{"compound": "the reaction Ru(C2H5)Cp(CO)2* → RuCp(CO)2* + C2H5* on Ru(10-15)", "method": "rev-vdW-DF2", "remark": "this method puts whole depositions too far uphill", "reaction energy for separately adsorbed reactants and products [eV]": -1.79}
{"compound": "Mo(110) surface step EtC₅H₄(a) + O(a) → cyclo[C(CHCH3)CHCHCHCH](a) + OH(a)", "method": "rev-vdW-DF2", "remark": "not checked against measurements", "reaction energy for separately adsorbed reactants and products [eV]": 0.46}